Simulation summary

According to PBEsol+D3, a neutral missing O atom (v$_\text{O}$) (4-fold site) in Al$_{2}$GaInO$_{6}$ (space group R3) (40-atom supercell, referenced to the pure elements) (remark: doubtful: it includes the strain energy of another functional's geometry) has a formation energy of 4.82 eV.
According to DFT-PBE, the (11-20) surface plane of Al$_{5}$PAs$_{4}$ (space group R3m) (film 4.0 angstroms in thickness) has a ⟨d$_{NN}$⟩ of 2.385 angstrom, a height difference between the highest and lowest nuclei in the film of 2.538 angstrom and a min. internuclear distance of 2.304 angstrom.
According to DFT-PBE, the (010) surface plane of CoTe$_{2}$ (space group Pnnm) (film 12.4 angstroms in thickness) has a density of states N(E) averaged over approximately E$_{F}$ ± 0.2 eV of 0.461 states/eV per atom.
According to DFT-r2SCAN, the (100) surface plane of Cu$_{2}$Ni (space group Immm) (film 3.7 angstroms in thickness) (remark: doubtful: it includes the strain energy of another functional's geometry) has a surface formation energy of 2.01 J/m².
According to rSCAN, a free-standing 2D crystal of ScAuSSe (space group P3m1) (3 ML) (remark: doubtful) has a work function φ of 5.34 eV.
At the DFT-PBE level, the (110) surface plane of full-Heusler GaMnCo$_{2}$ (film 6.1 angstroms in thickness) (remark: doubtful) shows a density of states N(E) averaged over approximately E$_{F}$ ± 0.2 eV of 0.971 states/eV per atom.
At the DFT-PBE level, a (111)-oriented film of LuH$_{2}$ (thickness ~14 Å, N replacing the outermost H atoms) shows a density of states N(E) averaged over approximately E$_{F}$ ± 0.2 eV of 0.613 states/eV per atom.
At the DFT-PBEsol level, a neutral missing P atom (v$_\text{P}$) (site 6 of 6) in NbTaP$_{2}$ (space group Cm) (36-atom supercell, referenced to the pure elements) shows a formation energy of 4.51 eV.